1. Y3Zn2Al3(010) slab (Cmcm), slab thickness = 10.5 Å: MACE-MPA-0 (machine-learned potential) surface formation energy 1.0 J m⁻²
2. Fe2B(100) slab (I4/mcm), slab thickness = 5.0 Å: HSE06 (remark: doubtful: it includes the strain energy of another functional's geometry) surface formation energy 3.0 J m⁻²
3. CoPtNi2Al2(110) slab (P4mm), slab thickness = 8.0 Å: HSE06 (remark: doubtful: it includes the strain energy of another functional's geometry) surface formation energy 1.7 J m⁻²
4. Ti5Ga3 (I4/mcm), (101) surface, 8.9 Å film: MACE-MPA-0 (machine-learned potential) surface formation energy 1.7 J m⁻²